Simulation summary

compound & symmetry & case & functional & remark & result \\
\hline
RhPCl2 & - & Si substituting for P in a sheet, 1 in 9 & HSE03 & - & total spin moment m_s of the cell 1 μ_B \\
quartz-type GeO₂ & - & vanadium-on-germanium substitution, 1/9 substitution & mBEEF & - & total spin moment m_s of the cell 1 μ_B; highest spin moment of any atom 0.987 μ_B \\
cubic MnPd₇ & #225 & neutral vacancy on the palladium sublattice (next to 12 Pd), 32-atom supercell & PBEsol & not the ground state; doubtful & total spin moment m_s of the cell 21.9 μ_B \\
wurtz-stannite AgCd₂GaS₄ & - & bismuth-on-sulfur substitution (site 3 of 3), 1/16 substitution & TPSS & - & total spin moment m_s of the cell 1 μ_B \\
hexagonal perovskite Ba₅Ta₄O₁₅ & - & lead-on-tantalum substitution (3-fold site), 1/4 substitution & vdW-DF-cx & - & total spin moment m_s of the cell 1.001 μ_B; highest spin moment of any atom 0.283 μ_B \\
hexagonal In₃GaSe₄ & #187 & antimony-on-selenium substitution (site 1 of 4), 1/24 substitution & rVV10 & doubtful & total spin moment m_s of the cell 0.102 μ_B; highest spin moment of any atom 0.021 μ_B \\
rhombohedral Sc₃CrS₆ & #148 & bromine-on-sulfur substitution, 16.7% Br doping & TASK & - & total spin moment m_s of the cell 4 μ_B; highest spin moment of any atom 3.525 μ_B \\
Al2AsSb & P3m1 & neutral As vacancy (site 2 of 2), 32-atom cell & r2SCAN+D3(BJ)-ATM & doubtful: the moment doesn't fit the electron count, so bands are partly filled on this k-mesh & total spin moment m_s of the cell 0.778 μ_B; highest spin moment of any atom 0.087 μ_B \\
6H-ZnS & P63mc & B substituting for Zn (site 2 of 3), 1 in 18 & PBE0 & doubtful: the run may have ended in a false, metastable or unconverged electronic or spin state & total spin moment m_s of the cell 0.000 μ_B; highest spin moment of any atom 0.000 μ_B \\
rhombohedral MgCd₅S₂Se₄ & #146 & phosphorus-on-selenium substitution (next to 3 Cd and 1 Mg), 1/8 substitution & r2SCAN & - & total spin moment m_s of the cell 1 μ_B; highest spin moment of any atom 0.411 μ_B \\
monoclinic Cu₂SO₅ & #12 & bismuth-on-copper substitution (4-fold site), 25% Bi doping & AK13 & - & total spin moment m_s of the cell 2 μ_B; highest spin moment of any atom 0.600 μ_B \\
monoclinic Sr₂LuBiO₆ & #12 & hafnium-on-lutetium substitution, 1/4 substitution & BLYP & doubtful & total spin moment m_s of the cell 0.325 μ_B; highest spin moment of any atom 0.031 μ_B \\
orthorhombic CaAl₂S₂Se₂ & #66 & neutral vacancy on the calcium sublattice, 56-atom supercell & optB88-vdW & doubtful & total spin moment m_s of the cell 0.305 μ_B; highest spin moment of any atom 0.033 μ_B \\
rhombohedral Y₂MnSnO₆ & #146 & neutral vacancy on the tin sublattice, 40-atom supercell & optB88-vdW & - & total spin moment m_s of the cell 16 μ_B; highest spin moment of any atom 4.219 μ_B \\
orthorhombic Mg₃V₂O₈ & #64 & tungsten-on-magnesium substitution (site 1 of 2), 1/6 substitution & WC & - & total spin moment m_s of the cell 3.986 μ_B \\
monoclinic MoO₂Cl₂ & #9 & neutral vacancy on the chlorine sublattice (site 2 of 2), 30-atom supercell & rVV10 & - & total spin moment m_s of the cell 1 μ_B \\